Simulation summary

RPBE run on Al2GaAs3 (space group Imm2), (010) surface, 12.2 Å film finished: conduction band minimum below the vacuum level = 3.9 eV
DFT-LDA run on Co₃NiSi₈ (space group I4/mmm) finished: DOS within ~0.4 eV of E_F = 0.279 states/eV per atom
GGA-PBEsol run on (001)-oriented ZrGe surface (space group Fm-3m), 21.6 Å thick film finished: ⟨d_NN⟩ = 2.680 Å, distance between the top and bottom atomic planes of the slab = 19.30 Å, minimum nearest-neighbour distance = 2.620 Å
GGA-PBE run on YTaC₂ (space group R-3m) finished: DOS within ~0.2 eV of E_F = 0.167 states/eV per atom
revPBE run on (0001)-oriented α-Zr surface (space group P6₃/mmc), 10.3 Å thick film finished: γ_surf = 1.5 J/m² [observed: Zr (α (hcp), P63/mmc): mean surface energy 1.9 J/m²]
r²SCAN run on TaNb₃C₄ (space group Pm-3m) finished: atomic volume = 11 Å³ per atom
GFN1-xTB (tight binding) run on TaWMo₂Se₈ (space group Pmm2), I_Se center (next to 1 Mo and 2 W), 1 in every 16 substituted finished: DOS within ~0.4 eV of E_F = 0.182 states/eV per atom
GGA-PBE run on MgCd2O3 (space group P3m1), (11-20) surface, 6.9 Å film finished: conduction band minimum below the vacuum level = 4.5 eV
mBJ run on Hf₂TiSi₃C₆ (space group Cm) (remark: doubtful) finished: conduction-band effective mass = 0.96 m_e
GGA-PBE run on RuAl₂B₆ (space group R-3m) finished: unit-cell parameter a = 5.211 Å, lattice constant c = 9.882 Å
HSE run on BiSbSe₃ (space group R3m), two-dimensional crystal, 1 ML (remark: doubtful) finished: ionization potential (IP) = 6.1 eV
GGA-PBEsol run on A15 Nb₃Sn (space group Pm-3n) finished: unit-cell parameter a = 5.255 Å [observed: a = 5.29 Å (A15, annealed at 1200 C)]